Calculated properties

| Crystal | Space group | Method | Result |
|---|---|---|---|
| Ba₂As₂TeO₉ | P1̄, #2 | DFT-r2SCAN | field gradient Vzz (Te) -50.7 ×10²¹ V/m²; field gradient's asymmetry (Te) 0.09 |
| RaCuAmO₂(BO₃) | P4bm, #100 | r2SCAN+U | field gradient Vzz (Ra) 18.1 ×10²¹ V/m²; field gradient's asymmetry (Ra) 0.01; field gradient Vzz (Cu) -7.59 ×10²¹ V/m²; field gradient's asymmetry (Cu) 0.05; quadrupole coupling size (Cu) 40.4 MHz; highest NQR line (Cu) 20.2 MHz |